{"formula": "clean monoclinic HfO₂(-111) surface", "case": "ligand transfer O* + MoF6 → O-MoF5* + F*, which hands F to a top Hf atom (originally bonded to 6 O), simulation cell with a 1.31 nm² cross-section parallel to the surface", "xc": "ωB97M-V//r2SCAN+rVV10", "remark": "not checked against measurements", "adsorption energy before reaction (negative if bound) [eV]": -2.90, "reaction energy (from the separated reactants to the product) [eV]": -3.12}